Calculated properties

SiOCH model surface of methylated a-SiO2 (2.8 Si-CH3/nm², 1.4 OH/nm²), NH3 adsorbed on a full inhibitor layer of bis(dimethylamino)dimethylsilane (bound by SiMe2(NMe2)2 + H* → SiC4H12N* + C2H7N; 0.7 per nm²), supercell area of 1.45 nm² by rev-vdW-DF2//r2SCAN+rVV10 (remark: r2SCAN+rVV10 missed its lab check on layers' densities and losses; one patch of a glass that a learned potential made; the slab may have a lower form) -> adsorption energy for molecular (undissociated) adsorption, negative if favourable -0.34 eV
clean ruthenium (0001) surface, dicarbonyl(cyclopentadienyl)(ethyl)ruthenium adsorbed, supercell area of 1.01 nm² by optB88-vdW//r2SCAN+rVV10 (remark: not checked against measurements) -> adsorption energy for molecular (undissociated) adsorption, negative if favourable -2.55 eV
NH2/NH-terminated amorphous Si3N4 (4.3 NH2/nm², 4.3 NH/nm²), HfCl4 adsorbed on a full inhibitor layer of CF3COOH (bound by CF3COOH + NH2* → C2O2F3* + NH3; 3.4 per nm²), less one molecule per cell,, supercell area of 1.16 nm² by HSE06-D3(BJ)//r2SCAN+rVV10 (remark: not checked against measurements; one patch of a glass that a learned potential made; the slab has a lower form) -> adsorption energy for molecular (undissociated) adsorption, negative if favourable -1.05 eV
clean tungsten (110) surface, (cyclopentadienyl)trimethoxohafnium adsorbed on a full inhibitor layer of acetylacetone (enol) (bound by Hacac → C5H7O2* + ½ H2; 2.7 per nm²), less one molecule per cell,, supercell area of 1.48 nm² by optB88-vdW//r2SCAN+rVV10 (remark: not checked against measurements) -> adsorption energy for molecular (undissociated) adsorption, negative if favourable -1.88 eV
bare TiN(100), MoF6 adsorbed on a full inhibitor layer of butanethiol (bound by BuSH → C4H9S* + ½ H2; 5.6 per nm²), 1.78 nm² cell by rev-vdW-DF2//r2SCAN+rVV10 (remark: not checked against measurements; its electronic state is in doubt; the adsorbed precursor is ionized, so this holds only at about one per cell; the reference layer relaxed to a lower form) -> adsorption energy for molecular (undissociated) adsorption, negative if favourable -0.74 eV
a-Al2O3 slab with 7.2 surface OH per nm², dicarbonyl(methylcyclopentadienyl)(nitrosyl)molybdenum adsorbed on a full inhibitor layer of (dimethylamino)trimethylsilane (bound by SiMe3(NMe2) + H* → SiC3H9* + C2H7N; 2.7 per nm²), supercell area of 1.11 nm² by optB88-vdW//r2SCAN+rVV10 (remark: not checked against measurements; one patch of a glass that a learned potential made; the slab has a lower form) -> adsorption energy for molecular (undissociated) adsorption, negative if favourable -0.94 eV